- NaBiF6 [R-3], Ba substituting for Na, 1 in 4: DFT-r2SCAN (remark: doubtful: the moment doesn't fit the electron count, so bands are partly filled on this k-mesh) net spin magnetisation per cell 0.507 μ_B, largest on-site spin moment 0.031 μ_B
- BrCsIRb [P4/mmm], S(Br) defect, 1 in 8: DFT-r2SCAN net spin magnetisation per cell 0.999 μ_B, largest on-site spin moment 0.517 μ_B
- Ge2N4Sn [I-42d]: DD-PBE0 computed largest energy gap near the Fermi level 2.552 eV, computed occupied-unoccupied gap 2.552 eV
- GeNO2 [Pm], As(Ge) defect (site 2 of 2), 1 in 8: r2SCAN+D3(BJ) (remark: doubtful: the cell isn't fully relaxed) computed largest energy gap near the Fermi level 2.147 eV, computed occupied-unoccupied gap 1.016 eV
- CaO6Pb2Pt [Cmmm]: AM05 density of states within about 0.4 eV of the Fermi energy 0.302 states/eV per atom
- C3Hf8N2 [C2/m], Se(C) defect (site 2 of 2), 1 in 6: rev-vdW-DF2 (remark: doubtful: it includes the strain energy of another functional's geometry) ΔE_sub 3.01 eV
- SSeSn [P3m1], neutral Se(S) defect (site 3 of 4), 36-atom cell, from the pure elements: HSE06+D3(BJ) (remark: doubtful: it includes the strain energy of another functional's geometry) ΔE_f 0.13 eV
- Ag3Cu3Sb2Sn2 [Pm]: PET-OMat-S (machine-learned potential) formation energy from the elements 0.07 eV/atom
- SrFeN2 [P21/c], (110) surface, 8.8 Å film: r2SCAN+rVV10 vacuum work function 1.98 eV
- MnFeCoNi [I-4m2]: DFT-PBEsol density of states within about 0.4 eV of the Fermi energy 1.304 states/eV per atom, spin polarization near the Fermi level 28.48 %, Hill-averaged shear modulus G_H 136.6 GPa, Young's modulus (Voigt–Reuss–Hill average) 345.4 GPa, elastic constant C11 336.3 GPa, elastic constant C12 183.9 GPa [lab value: MnFeCoNi (Fm-3m): shear modulus = 77 GPa (polycrystal)]
- Al2CuRu3 [P-3m1]: PET-OMat-S (machine-learned potential) formation energy from the elements -0.27 eV/atom
- GaMg4Sn5 (110) [P4/mmm], 7.1 Å film: DFT-r2SCAN specific surface energy 0.48 J/m2